Calculated properties

Task: estimate the r2SCAN meta-GGA result for sodium oxalate [P2_1/c].
Answer: ratio of bulk modulus to shear modulus 2.12, longitudinal speed of sound 5.40 km s⁻¹, transverse sound velocity 2.91 km s⁻¹, average elastic wave velocity v_m 3.24 km s⁻¹, T_Debye 426 K and κ_L,min 1.2 W/(m·K)

Q: What does r²SCAN+rVV10 give for ordered Ga0.5Al0.5Te0.5S0.5 [P3m1]?
A: The ratio of bulk modulus to shear modulus is 1.70, the longitudinal speed of sound is 3.56 km s⁻¹, the transverse sound velocity is 2.04 km s⁻¹, the average elastic wave velocity v_m is 2.27 km s⁻¹, the T_Debye is 228 K and the κ_L,min is 0.48 W/(m·K).

Task: estimate the r2SCAN meta-GGA result for FeIrAs4 (iron iridium arsenide) [P2/m] (remark: metallic, and in good metals electrons carry most of the heat).
Answer: ratio of bulk modulus to shear modulus 1.38, longitudinal speed of sound 5.60 km s⁻¹, transverse sound velocity 3.40 km s⁻¹, average elastic wave velocity v_m 3.76 km s⁻¹, T_Debye 440 K and κ_L,min 1.1 W/(m·K)

Q: What does r2SCAN meta-GGA give for La2ZnSi (lanthanum zinc silicide) [P2_1/m] (remark: metallic, and in good metals electrons carry most of the heat)?
A: The ratio of bulk modulus to shear modulus is 1.86, the longitudinal speed of sound is 4.01 km s⁻¹, the transverse sound velocity is 2.24 km s⁻¹, the average elastic wave velocity v_m is 2.50 km s⁻¹, the T_Debye is 248 K and the κ_L,min is 0.53 W/(m·K).

Q: What does r2SCAN meta-GGA give for intermetallic Sc3TaRu4 [I4/mmm] (remark: metallic, and in good metals electrons carry most of the heat)?
A: The ratio of bulk modulus to shear modulus is 2.09, the longitudinal speed of sound is 5.67 km s⁻¹, the transverse sound velocity is 3.07 km s⁻¹, the average elastic wave velocity v_m is 3.42 km s⁻¹, the T_Debye is 404 K and the κ_L,min is 1.0 W/(m·K).

Q: What does r²SCAN+rVV10 give for La5Se5S [C2/m] (remark: metallic, and in good metals electrons carry most of the heat)?
A: The ratio of bulk modulus to shear modulus is 2.04, the longitudinal speed of sound is 4.26 km s⁻¹, the transverse sound velocity is 2.32 km s⁻¹, the average elastic wave velocity v_m is 2.58 km s⁻¹, the T_Debye is 248 K and the κ_L,min is 0.51 W/(m·K).

Task: estimate the r2SCAN meta-GGA result for La2Co4Ge3As [P4mm] (remark: metallic, and in good metals electrons carry most of the heat).
Answer: ratio of bulk modulus to shear modulus 1.75, longitudinal speed of sound 4.98 km s⁻¹, transverse sound velocity 2.84 km s⁻¹, average elastic wave velocity v_m 3.15 km s⁻¹, T_Debye 363 K and κ_L,min 0.89 W/(m·K)

Task: estimate the r²SCAN+rVV10 result for SrIn2Se4 (strontium indium selenide) [I422].
Answer: ratio of bulk modulus to shear modulus 1.73, longitudinal speed of sound 3.37 km s⁻¹, transverse sound velocity 1.92 km s⁻¹, average elastic wave velocity v_m 2.14 km s⁻¹, T_Debye 208 K and κ_L,min 0.43 W/(m·K)

Task: estimate the r2SCAN meta-GGA result for intermetallic Ca2Zn16Al [R3m] (remark: metallic, and in good metals electrons carry most of the heat).
Answer: ratio of bulk modulus to shear modulus 1.53, longitudinal speed of sound 4.86 km s⁻¹, transverse sound velocity 2.87 km s⁻¹, average elastic wave velocity v_m 3.18 km s⁻¹, T_Debye 377 K and κ_L,min 0.93 W/(m·K)

Task: estimate the r2SCAN meta-GGA result for Pt12In3Sn [P4/mmm] (remark: metallic, and in good metals electrons carry most of the heat).
Answer: ratio of bulk modulus to shear modulus 3.20, longitudinal speed of sound 4.17 km s⁻¹, transverse sound velocity 1.96 km s⁻¹, average elastic wave velocity v_m 2.20 km s⁻¹, T_Debye 259 K and κ_L,min 0.70 W/(m·K)

Task: estimate the r²SCAN+U+rVV10 result for HfTiI6 [C2/m].
Answer: ratio of bulk modulus to shear modulus 1.54, longitudinal speed of sound 2.08 km s⁻¹, transverse sound velocity 1.23 km s⁻¹, average elastic wave velocity v_m 1.36 km s⁻¹, T_Debye 120 K and κ_L,min 0.22 W/(m·K)

Q: What does r2SCAN meta-GGA give for intermetallic WMn4Ru [F-43m] (remark: metallic, and in good metals electrons carry most of the heat)?
A: The ratio of bulk modulus to shear modulus is 1.57, the longitudinal speed of sound is 5.51 km s⁻¹, the transverse sound velocity is 3.24 km s⁻¹, the average elastic wave velocity v_m is 3.59 km s⁻¹, the T_Debye is 459 K and the κ_L,min is 1.2 W/(m·K).

Task: estimate the r²SCAN+U result for wilhelmkleinite (ZnFe2(AsO4)2(OH)2).
Answer: ratio of bulk modulus to shear modulus 1.96, longitudinal speed of sound 6.22 km s⁻¹, transverse sound velocity 3.43 km s⁻¹, average elastic wave velocity v_m 3.82 km s⁻¹, T_Debye 511 K and κ_L,min 1.5 W/(m·K)

Task: estimate the r2SCAN meta-GGA result for ordered HfIn0.5Al0.5 [P4/mmm] (remark: metallic, and in good metals electrons carry most of the heat).
Answer: ratio of bulk modulus to shear modulus 1.84, longitudinal speed of sound 4.30 km s⁻¹, transverse sound velocity 2.42 km s⁻¹, average elastic wave velocity v_m 2.69 km s⁻¹, T_Debye 295 K and κ_L,min 0.69 W/(m·K)

Q: What does r2SCAN meta-GGA give for Au7Al [Fm-3m] (remark: metallic, and in good metals electrons carry most of the heat)?
A: The ratio of bulk modulus to shear modulus is 7.53, the longitudinal speed of sound is 3.26 km s⁻¹, the transverse sound velocity is 1.09 km s⁻¹, the average elastic wave velocity v_m is 1.24 km s⁻¹, the T_Debye is 143 K and the κ_L,min is 0.45 W/(m·K).

Task: estimate the r2SCAN meta-GGA result for Ca2Cu3ZnP4 (calcium copper zinc phosphide) [P-4m2] (remark: metallic, and in good metals electrons carry most of the heat).
Answer: ratio of bulk modulus to shear modulus 2.29, longitudinal speed of sound 5.61 km s⁻¹, transverse sound velocity 2.95 km s⁻¹, average elastic wave velocity v_m 3.30 km s⁻¹, T_Debye 387 K and κ_L,min 1.0 W/(m·K)

Task: estimate the r2SCAN meta-GGA result for Ra2B2O5 [P-1].
Answer: ratio of bulk modulus to shear modulus 2.98, longitudinal speed of sound 3.43 km s⁻¹, transverse sound velocity 1.65 km s⁻¹, average elastic wave velocity v_m 1.86 km s⁻¹, T_Debye 217 K and κ_L,min 0.57 W/(m·K)

Task: estimate the r2SCAN meta-GGA result for PdAuBi [Cmcm] (remark: metallic, and in good metals electrons carry most of the heat).
Answer: ratio of bulk modulus to shear modulus 5.46, longitudinal speed of sound 2.99 km s⁻¹, transverse sound velocity 1.15 km s⁻¹, average elastic wave velocity v_m 1.30 km s⁻¹, T_Debye 141 K and κ_L,min 0.39 W/(m·K)

Q: What does r2SCAN meta-GGA give for intermetallic HfZrCo2Zn [Imm2] (remark: metallic, and in good metals electrons carry most of the heat)?
A: The ratio of bulk modulus to shear modulus is 2.77, the longitudinal speed of sound is 4.77 km s⁻¹, the transverse sound velocity is 2.36 km s⁻¹, the average elastic wave velocity v_m is 2.65 km s⁻¹, the T_Debye is 315 K and the κ_L,min is 0.84 W/(m·K).

Q: What does r2SCAN meta-GGA give for Ti3IrO (titanium iridium oxide) [Cmcm] (remark: metallic, and in good metals electrons carry most of the heat)?
A: The ratio of bulk modulus to shear modulus is 2.18, the longitudinal speed of sound is 6.20 km s⁻¹, the transverse sound velocity is 3.31 km s⁻¹, the average elastic wave velocity v_m is 3.70 km s⁻¹, the T_Debye is 463 K and the κ_L,min is 1.3 W/(m·K).

Task: estimate the r2SCAN meta-GGA result for intermetallic Ni2AuGa2 [P4/mbm] (remark: metallic, and in good metals electrons carry most of the heat).
Answer: ratio of bulk modulus to shear modulus 3.19, longitudinal speed of sound 4.51 km s⁻¹, transverse sound velocity 2.12 km s⁻¹, average elastic wave velocity v_m 2.39 km s⁻¹, T_Debye 300 K and κ_L,min 0.87 W/(m·K)

Q: What does r2SCAN meta-GGA give for intermetallic Zr4AuZn [P4/mmm] (remark: metallic, and in good metals electrons carry most of the heat)?
A: The ratio of bulk modulus to shear modulus is 2.50, the longitudinal speed of sound is 4.56 km s⁻¹, the transverse sound velocity is 2.33 km s⁻¹, the average elastic wave velocity v_m is 2.61 km s⁻¹, the T_Debye is 283 K and the κ_L,min is 0.68 W/(m·K).

Task: estimate the r2SCAN meta-GGA result for MgGa2SnN4 (magnesium gallium tin nitride) [I-42m].
Answer: ratio of bulk modulus to shear modulus 1.94, longitudinal speed of sound 7.02 km s⁻¹, transverse sound velocity 3.88 km s⁻¹, average elastic wave velocity v_m 4.32 km s⁻¹, T_Debye 553 K and κ_L,min 1.5 W/(m·K)

Q: What does r2SCAN meta-GGA give for Na3Ca3GaP4 (sodium calcium gallium phosphide) [P6_3mc]?
A: The ratio of bulk modulus to shear modulus is 1.71, the longitudinal speed of sound is 5.65 km s⁻¹, the transverse sound velocity is 3.24 km s⁻¹, the average elastic wave velocity v_m is 3.60 km s⁻¹, the T_Debye is 376 K and the κ_L,min is 0.83 W/(m·K).